Calculated properties

Crystal; Case; Theory; Result
intermediate in the aqueous cleavage of the Si-Si bond of Si(OH)-Si across the dimer of a nine-atom cage cut from Si(100) and capped with H (a cluster model of silicon) by OH⁻; "3 further explicit waters, etchant at 1 mol/L, direct path with no adduct; at this point: with the bond broken and a new group on the center"; B3LYP-D4/C-PCM; distance between the central Si and the leaving Si 4.075 Å
transition state in the aqueous oxidation of the Si-Si bond of SiH(GeH3)2-SiH3 (a cluster model of SiGe) by peracetic acid; "3 further explicit waters, etchant at 1 mol/L, one-step oxidation; at this point: 2 Si-O bonds form, Si-Si breaks, O-O breaks and 2 H transfers"; B3LYP-D4/C-PCM; "distance between the central Si and the leaving Si 2.432 Å; unsigned wavenumber of the imaginary mode 488 cm⁻¹; Si···O distance for the bond being formed 2.628 Å; bond angle between the attacking and departing groups 42 °"
first intermediate in the aqueous cleavage of the Si-Si bond of Si(SiH3)(OH)F-SiH3 (a cluster model of silicon) by HF2⁻; "3 further explicit waters, etchant at 1 mol/L, associative path; at this point: adduct"; B3LYP-D4/C-PCM; distance between the central Si and the leaving Si 2.356 Å
second transition state in the aqueous oxidation of the Si-Si bond of SiF3-SiH3 (a cluster model of silicon) by peracetic acid; "3 further explicit waters, etchant at 1 mol/L, multistep oxidation; at this point: Si-O forms, Si-Si breaks, O-O breaks and H transfer"; B3LYP-D4/C-PCM; "distance between the central Si and the leaving Si 2.431 Å; unsigned wavenumber of the imaginary mode 467 cm⁻¹"
the intermediate in the aqueous cleavage of the Si-Si bond of SiH(OSiH3)(SiH3)-SiH3 (a cluster model of silicon's native oxide) by HF; "3 further explicit waters, etchant at 1 mol/L, associative path; at this point: adduct"; B3LYP-D4/C-PCM; "distance between the central Si and the leaving Si 2.354 Å; Si-F bond length (entering group) 1.787 Å; angle between the newly formed bond and the leaving-group bond 90 °"
third transition state in the aqueous oxidation of the Si-Si bond of SiH2(OH)-SiH2PH2 (a cluster model of phosphorus-doped silicon) by H2O2; "3 further explicit waters, etchant at 1 mol/L, multistep oxidation; at this point: Si-O forms, Si-Si breaks, O-O breaks and 3 H transfers"; B3LYP-D4/C-PCM; "distance between the central Si and the leaving Si 2.443 Å; unsigned wavenumber of the imaginary mode 374 cm⁻¹"
second transition state in the aqueous oxidation of the Si-Si bond of SiHF2-SiH3 (a cluster model of silicon) by H2O2; "3 further explicit waters, etchant at 1 mol/L, multistep oxidation; at this point: Si-O forms, Si-Si breaks, O-O breaks and H transfer"; B3LYP-D4/C-PCM; "distance between the central Si and the leaving Si 2.448 Å; unsigned wavenumber of the imaginary mode 311 cm⁻¹"
second transition state in the aqueous oxidation of the Si-Si bond of SiH2(OH)-SiH2SiH3 (a cluster model of silicon) by H2O2; "3 further explicit waters, etchant at 1 mol/L, multistep oxidation; at this point: Si-O forms, Si-Si breaks, O-O breaks and H transfer"; B3LYP-D4/C-PCM; "distance between the central Si and the leaving Si 2.433 Å; unsigned wavenumber of the imaginary mode 485 cm⁻¹"
first transition state in the aqueous oxidation of the Si-Si bond of SiH2(OH)-Si(GeH3)3 (a cluster model of SiGe) by HO2⁻; "3 further explicit waters, etchant at 1 mol/L, multistep oxidation; at this point: Si-O forms"; B3LYP-D4/C-PCM; "distance between the central Si and the leaving Si 2.350 Å; unsigned wavenumber of the imaginary mode 66 cm⁻¹; Si···O distance for the bond being formed 2.249 Å; bond angle between the attacking and departing groups 84 °"
intermediate in the aqueous oxidation of the Si-Si bond of Si(SiH3)F2-SiH3 (a cluster model of silicon) by peracetic acid with HF; "3 further explicit waters, etchant at 1 mol/L, its parts already together, multistep oxidation; at this point: adduct"; B3LYP-D4/C-PCM; "distance between the central Si and the leaving Si 2.363 Å; Si-O bond length (entering group) 1.868 Å; angle between the newly formed bond and the leaving-group bond 87 °"
second intermediate in the aqueous cleavage of the Si-Si bond of Si(OH)2-Si on an edge of a ten-atom cage cut from silicon and capped with H, as on a (100) face (a cluster model of silicon) by HF; "3 further explicit waters, etchant at 1 mol/L, associative path; at this point: with the bond broken and a new group on the center"; B3LYP-D4/C-PCM; "distance between the central Si and the leaving Si 4.148 Å; Si-F bond length (entering group) 1.627 Å; angle between the newly formed bond and the leaving-group bond 97 °"
homogeneous gas-phase silylation step SiH3N(CH3)2 + SiH2Cl2 → SiH3SiHCl2 + HN(CH3)2; -; ωB97X-D3(BJ); "Si-Si distance (new bond in the first product) 2.32 Å; Si-Si Mayer bond order (new bond in the first product) 0.93; q_Hirshfeld(Si) at the reaction site in the first product 0.21 e; r_H–N (new bond in product 2) 1.01 Å; Mayer bond index for the H-N bond formed in the second product 0.98"